DFT results

InAg$_{2}$Cu$_{3}$ (C2, No. 5), same cell size and shape as Ag$_{2}$Au$_{3}$In by DFT (PBEsol) → density of states within about 0.2 eV of the Fermi energy 0.346 states/eV per atom
Bi3SbV4O16 (P2), +0.8% biaxial strain in the (100) plane by DFT (PBEsol) → effective mass of electrons 1.40 m0
Hf2NbSe2Te4 (P3m1) by rev-vdW-DF2 → volume 27 A^3/atom
ZrNbSe$_{2}$Te$_{2}$ (Cm, No. 8) by rev-vdW-DF2 → formation energy per atom -0.9 eV/atom
C$_{5}$H$_{8}$Te$_{3}$ (C2/c, No. 15) by HSE06+D3 → density ρ 2.973 g/cm³, average nearest-neighbor distance ⟨d$_{NN}$⟩ 1.328 Å, unit-cell parameter a 11.89 Å, b-axis length 8.659 Å, lattice parameter c 9.938 Å, lattice angle β of the conventional cell 99.97 deg
Cu$_{2}$AgCo$_{9}$ (P$\bar{1}$, No. 2), -0.5% (001) biaxial strain by MACE-MPA-0 (machine-learned potential) → volume 12 A^3/atom
NbBiFe$_{2}$O$_{6}$ (R3, No. 146) by rev-vdW-DF2 → maximum local spin moment 3.566 μB
In2BN3 (P3m1) by r2SCAN meta-GGA → density ρ 6.288 g/cm³, average nearest-neighbor distance ⟨d$_{NN}$⟩ 1.858 Å, unit-cell parameter a 3.266 Å, lattice parameter c 16.15 Å, mean bond length between the B site and its 4 nearest neighbours 1.834 Å
SnInAg (P4mm, No. 99), 4 GPa by DFT (PBEsol) → density of states within about 0.2 eV of the Fermi energy 0.381 states/eV per atom
InLa$_{3}$Te$_{6}$ (R3m, No. 160) by PET-OMAD-S+D3(BJ) (machine-learned potential) → wavenumber of the lowest-lying optical phonon at the Brillouin zone centre (negative if imaginary) 12.21 1/cm
ZnTiLa$_{2}$As$_{2}$O$_{2}$ (P$\bar{4}$m2, No. 115), -1.5% uniaxial strain parallel to [100] by PET-MAD-S 1.6 (machine-learned potential) → volume 19 A^3/atom
Rh$_{2}$Ta (C2/m, No. 12) by OFR2 (remark: doubtful: it includes the strain energy of another functional's geometry) → energy relative to the Pnma phase 11.84 meV per atom